Computed values

LiScTaCoCu2Al3 in Pm was studied in PET-OMat-S (machine-learned potential), where its heat of formation equals -0.25 eV/atom. HfRuSi in P-62m was studied in PBEsol, where its volume per atom equals 15.3 A^3/atom. Within HSE06, La2Zr2S7 in Fd-3m is found to have a volume per atom of 24.7 A^3/atom. Within PBEsol, Pb4Sn2Se5Te in P3m1 (at 2 GPa) is found to have a volume per atom of 27.5 A^3/atom.